First-principles data

* orthorhombic HfO₂ (Pca21, No. 29) with 6.25% of its cations replaced by Y, one (001) cation plane being filled before the adjacent one is started, and 1.56% of its O sites left vacant to balance the charge, fully relaxed Hf₃₀Y₂O₆₃ supercell: r2SCAN+rVV10 (remark: not checked against measurements) mean optical permittivity 4.68
* Al/Ta co-doped tetragonal ZrO₂ (P42/nmc) with 6.25% Al and 6.25% Ta on the cation sites, no applied stress, one SQS realization with cell contents Zr₂₈Al₂Ta₂O₆₄: PBEsol (remark: not checked against measurements; the tetragonal cell is distorted, and is tetragonal only on average; the cell is held, and may deform if free) mean optical permittivity 5.44
* P42/nmc-phase ZrO₂ whose cation sites are 9.38% Zn and whose O sites are 4.69% vacant, the vacancies compensating the dopant, no applied stress, one SQS realization with cell contents Zr₂₉Zn₃O₆₁: r2SCAN+rVV10 (remark: not checked against measurements; the tetragonal cell is distorted, and is tetragonal only on average) mean optical permittivity 4.93
* tetragonal Hf₀.₅Zr₀.₅O₂ (P42/nmc), coherent with the (101) plane of the polar phase at -1% biaxial strain, in its own most stable orientation, one SQS supercell (Hf₁₆Zr₁₆O₆₄): r2SCAN (remark: not checked against measurements) mean optical permittivity 4.91
* polar orthorhombic (Pca21) HfO2 with Gd on 12.5% of the cation sites, Ge on 6.25% of the cation sites and compensating vacancies on 3.12% of the O sites, stress-free, one quasi-random Hf26Gd4Ge2O62 cell: LDA (remark: not checked against measurements) mean optical permittivity 5.00
* P42/nmc-phase HfO₂ whose cation sites are 6.25% Mg and whose O sites are 3.12% vacant, the vacancies compensating the dopant, no applied stress, one SQS realization with cell contents Hf₃₀Mg₂O₆₂: LDA (remark: not checked against measurements; the tetragonal cell is distorted, and is tetragonal only on average) mean optical permittivity 5.02
* HfO₂ in the tetragonal P42/nmc phase with 6.25% cerium substitution on the cation sublattice, coherent with the (001) plane of the polar phase at -2% biaxial strain, in its own most stable orientation, one SQS supercell (Hf₃₀Ce₂O₆₄): r2SCAN+rVV10 (remark: not checked against measurements) mean optical permittivity 4.92
* monoclinic (P21/c) HfO₂ where Ta occupies 3.12% of the cation sites and N occupies 1.56% of the anion sites, no applied stress, one SQS realization with cell contents Hf₃₁TaO₆₃N: LDA (remark: not checked against measurements) mean optical permittivity 5.08